Simulation summary

With r2SCAN+U, we obtain for tetragonal Cs2TlVOF5 [I4mm] a net magnetic moment of 0.10 μB/atom.

With r2SCAN+U, we obtain for rhombohedral SrNi2V2O8 [R-3] a Neel temperature of 29 K, a mean field temperature of 88 K, a Curie Weiss temperature of -94 K, a magnon bandwidth of 22 meV and a fastest magnon speed of 6.6 km/s.

Calculations on triclinic Na4TiO4 [P-1] with r2SCAN meta-GGA yield an electron mass (at 10° from the normal to the bc plane) of 0.57 m_e, an electron mass (at 19° from the normal to the ac plane) of 0.58 m_e and an electron mass (at 15° from c) of 0.77 m_e.

Calculations on orthorhombic Mn2Au3Al [Cmmm] with r2SCAN meta-GGA yield a formation energy of -0.35 eV/atom.